First-principles data

| compound | space group | system | theory | remark | result |
|---|---|---|---|---|---|
| diamond cubic Si | Fd-3m | interstitial Mo, charge +1, spin 1/2, about C3v symmetry, nucleus: Si with 4 Si at 2.35 to 2.46 Å and 1 Mo at 2.72 Å, 2.72 Å from the atom with the most spin, mean of 3 alike | DFT-HSE06 | sensitive to the k-mesh; the isotropic part lacks core polarization | principal ²⁹Si hyperfine value (smallest in size) 0.30 MHz; principal ²⁹Si hyperfine value (middle in size) -0.38 MHz; principal ²⁹Si hyperfine value (largest in size) -29.8 MHz |
| pristine Co(0001) | - | reaction Ru(C6H6)(chd) → Ru(chd)* + C6H6* (Ru(C6H6)(chd) = (benzene)(1,3-cyclohexadiene)ruthenium), at a gas pressure of 10 Pa, in a 0.84 nm² simulation cell | transition-state theory on r²SCAN+rVV10 | this method missed its lab check on sticking probabilities; a higher saddle may lie on the way; crowded by its periodic images; the adsorbed molecule has a nearly broken bond; the saddle may be that of another motion | Arrhenius activation energy of the reaction from the adsorbed state (250 °C) 0.81 eV; log10 of the prefactor of the reaction from the adsorbed state in s⁻¹ (250 °C) 12.6; log10 of the rate constant of the reaction from the adsorbed state in s⁻¹ (250 °C) 4.7; log10 of the forward rate per site in s⁻¹, ignoring the reverse reaction (250 °C) 4.1 |
| face-centered cubic gold | - | Pd–vacancy pair moving on the Au sublattice, path: the lowest for long-range travel | DFT-r2SCAN | a rival form or path lies close; the same calculation in PBEsol missed its lab check | migration volume (positive if pressure raises the barrier) 3.2 Å³; slope of the migration barrier with tensile biaxial strain in the (111) plane (minimum over orientations) -18 meV/%; slope of the migration barrier with tensile biaxial strain in the (111) plane (maximum over orientations) -15 meV/%; slope of the migration barrier with tensile strain under uniaxial stress along [100] (minimum over orientations) -55 meV/%; slope of the migration barrier with tensile strain under uniaxial stress along [100] (maximum over orientations) 24 meV/% |
| Cu monomer on a monolayer of Mo strained pseudomorphically to Ta(110) | - | - | RPBE | not checked against measurements; the added element's arrangement is assumed | hopping diffusion barrier in the easiest direction 0.244 eV |
| amorphous Hf2Si2O5N2 | - | reaction Hf-O + HF → Hf-F + H-O of one molecule with one Hf-O bond, at the bond with the lowest transition state found | r²SCAN on r²SCAN+rVV10 geometries | barely checked against measurements; a learned potential made the glass; probably about 0.2 eV too low, to judge by coupled cluster on molecules; the search is unsure in glasses with a metal; the molecule may have easier ways to react; the attacked bond doesn't fully break | activation barrier (from the molecule's lowest state beside the bond) 0.11 eV |
| titanium monosilicide (TiSi) | Pnma | single Si self-diffusion hop by the vacancy mechanism, hop length 2.39 Å, hop vector (-0.09, 0.5, 0.29) in units of the lattice vectors a, b, c | PBEsol + a wind-force scattering model | the same calculation in r2SCAN missed its lab check; may be far off, as the crystal has few carriers; its sign is often wrong in transition metals | electron-wind coefficient K, the wind's effective charge times the resistivity (negative if pushed along the electron flow) (current along the jump) -53 μΩ cm |
| pristine C54 TiSi2(001) | - | Cl atom (bonded to Ti of the surface) of reacted SiMe3Cl (split into C3H9Si (on Si and Ti) and Cl (on Ti)), coverage 0.64 × 10¹⁴ cm⁻² | PBEsol ΔSCF on r²SCAN+rVV10 geometries | not checked against measurements; the thin slab distorts; the surface is metastable, as it has a lower form; other products may be lower | core-level Cl 2p3/2 binding-energy shift (relative to Cl bonded to Si in gaseous SiMe3Cl, after adding the adsorbate-free surface's work function) -3.27 eV |
| a-Al2O3 substrate with 7.2 OH per nm² after the Ru(PhEt)(Et-chd) precursor has reacted with a surface O-H group to give bound O-Ru(PhEt)(Et-chd·H) | - | reaction Ru(PhEt)(Et-chd·H)* + H2 → RuH(PhEt)(Et-chd·H)* + H* (with that H on an atom that held the fragment), at a gas pressure of 10 Pa, in a 1.11 nm² simulation cell | transition-state theory on HSE06-D3(BJ)//r²SCAN+rVV10 | not checked against measurements; a lower path may exist; one patch of a glass that a learned potential made; the adsorbed and transition states count from slightly different forms of the surface; the reference surface relaxed to a lower form; the slab has a lower form; the surface rearranged as it relaxed; with estimated vibrations | log10 of the rate constant of the reaction from the adsorbed state in s⁻¹ (250 °C) 4.0 |
| NiAl | Pm-3m | - | RPBE on rescaled r²SCAN geometries | not checked against measurements | bulk ballistic conductance per area at 300 K (along [1-10]) 0.997 ×10¹⁵ S/m² |
| antipolar orthorhombic (Pbca) Hf0.5Zr0.5O2 with Gd on 6.25% of the cation sites and compensating vacancies on 1.56% of the O sites | - | clamped to the polar phase's (111) plane at +2% biaxial strain, in its own lowest orientation, one quasi-random Hf15Zr15Gd2O63 cell | r²SCAN+rVV10 | - | effective coordination number of O 3.4; mean bond length of O 2.156 Å |
| amorphous SiO2 with 4.1 OH per nm² | - | reaction [C2H5O]* + MoO2Cl2 → Cl* + [C2H5O]MoO2Cl at a full inhibitor layer of ethanol (bound by EtOH + OH* → C2H5O* + H2O; 3.4 per nm²), less one molecule per cell,, 1.45 nm² cell, gas at 10 Pa | transition-state theory on optB88-vdW//r²SCAN+rVV10 | not checked against measurements; one patch of a glass that a learned potential made; the slab has a lower form; with estimated vibrations | log10 of the net rate per site in s⁻¹, ignoring competing reactions (250 °C) -5.2; log10 of the net rate per site in s⁻¹, ignoring competing reactions (400 °C) -4.1; log10 of the net rate per site in s⁻¹, ignoring competing reactions (550 °C) -3.4 |
| amorphous Si3N4 surface with 4.3 F atoms and 4.3 NH groups per nm² | - | tricarbonyl(trimethylenemethane)ruthenium adsorbed, surface cell area 1.16 nm² | transition-state theory on rev-vdW-DF2//r²SCAN+rVV10 | not checked against measurements; one patch of a glass that a learned potential made; the slab has a lower form | Arrhenius activation energy of molecular desorption (250 °C) 0.48 eV; log10 of the rate constant of molecular desorption in s⁻¹ (150 °C) 11.4; log10 of the rate constant of molecular desorption in s⁻¹ (250 °C) 12.5 |
| P substituting for Ni at the (011) twin boundary in MnP-type NiSi | - | one solute atom per 0.66 nm² | DFT-r2SCAN | not checked against measurements | segregation energy from a substitutional site in bulk NiSi (negative if bound) (most stable site) -0.43 eV |
| RhCl(PF3)2* + B* → Rh(PF3)2* + BCl* on Rh(111) | - | - | harmonic transition-state theory on RPBE//rev-vdW-DF2 | - | log10 of the forward rate constant in s⁻¹ (200 °C, per site at unit coverages) 10.6; log10 of the forward rate constant in s⁻¹ (300 °C, per site at unit coverages) 11.0; log10 of the forward rate constant in s⁻¹ (400 °C, per site at unit coverages) 11.3; log10 of the backward rate constant in s⁻¹ (300 °C, per site at unit coverages) 2.4 |
| aqueous-phase reaction of HF with the cyclic silicon nitride cluster Si(OH)2NH(SiH2NH) that breaks the Si–N bond of Si(OH)2-NH | - | 3 additional explicit water molecules, 1 M etchant, direct pathway without adduct formation | PBE0-D3(BJ)/SMD//B3LYP-D4 | this method missed its lab check; ωB97M-V's Si-N barriers are far below those from measured etch rates | Gibbs energy barrier at 25 °C (largest rise from the reactants or any minimum reached first, even off the path) 57.8 kJ/mol; log10 of the Eyring rate per bond in s⁻¹ (25 °C, 1 mol/L of etchant) 2.7 |
| N at the Σ3 (112) symmetric tilt boundary with a [1-10] tilt axis in fcc copper | - | 1.6 solute atoms/nm² | DFT-PBEsol | the same calculation in r2SCAN missed its lab check | segregation energy from its most stable site in bulk Cu (negative if bound) (most stable site) -0.37 eV |